First-principles data

alpha-quartz SiO2, zirconium-sulfur pair (Zr_Si–S_O), defect charge +3, electron spin 1/2, point symmetry ~C1 / PBEsol on HSE06 geometries / net spin on all the O atoms 0.32 electrons / net spin on all the S atoms 0.67 electrons / net spin on all the Si atoms 0.01 electrons / net spin on all the Zr atoms 0.00 electrons
cubic Y2O3 in Ia-3, vanadium (V, which isn't a vacancy) on Y's site, charge -1, spin 3/2, on the Y site with 6 O at a mean 2.28 Å, about S6 symmetry / HSE06 / net spin on all the O atoms 0.21 electrons / net spin on all the V atoms 2.77 electrons / net spin on all the Y atoms 0.02 electrons
baddeleyite (ZrO2), oxygen-tantalum pair (O_i–Ta_Zr), defect charge 0, electron spin 1/2, point symmetry ~C1 / HSE06 (remark: this charge is never the stable one) / net spin on all the O atoms 1.05 electrons / net spin on all the Ta atoms 0.00 electrons / net spin on all the Zr atoms -0.05 electrons
ZrSiO4 in I41/amd, Y on Zr's site next to Y on Zr's site, charge -1, spin 1/2, about Cs symmetry / DD-PBE0 on HSE06 geometries / net spin on all the O atoms 1.03 electrons / net spin on all the Si atoms -0.01 electrons / net spin on all the Y atoms -0.01 electrons / net spin on all the Zr atoms 0.00 electrons
rutile SnO2 in P42/mnm, Zn on Sn's site, charge +2, spin 2, about C2v symmetry / HSE06 (remark: a lower, rearranged state exists) / net spin on all the O atoms 4.05 electrons / net spin on all the Sn atoms -0.06 electrons / net spin on all the Zn atoms 0.01 electrons
rutile (TiO2), palladium atom occupying a titanium lattice site, defect charge +1, electron spin 1/2, point symmetry ~C1 / HSE06 (remark: a lower, rearranged state exists) / net spin on all the O atoms 0.97 electrons / net spin on all the Pd atoms 0.08 electrons / net spin on all the Ti atoms -0.05 electrons